DFT results

Rb4RhSbBr12 in P4/mmm / r2SCAN+rVV10 / Rh 4d PDOS at E$_{F}$ (states/eV/Rh atom): 1.25 / Sb 5s PDOS at E$_{F}$ (states/eV/Sb atom): 0.35 / Sb 5p PDOS at E$_{F}$ (states/eV/Sb atom): 0.003 / Br 4p PDOS at E$_{F}$ (states/eV/Br atom): 0.16
L12 FeNi$_{3}$ in Pm-3m / r²SCAN / Fe 3d PDOS at E$_{F}$ (states/eV/Fe atom): 0.31 / Ni 3d PDOS at E$_{F}$ (states/eV/Ni atom): 0.60